Calculated properties

With DFT-r2SCAN, we obtain for a regular Ge-Ge bond with an additional O atom near the interface of GeO<sub>2</sub> on Ge(001) after nitridation of the GeO<sub>2</sub> (located in Ge, interface 2 at a distance of 1.1 Å) (remark: one site in one model; shallow levels aren't counted; the defect moves or rebonds away from this site) a q for all E<sub>F</sub> within the Ge band gap of 0.00 e.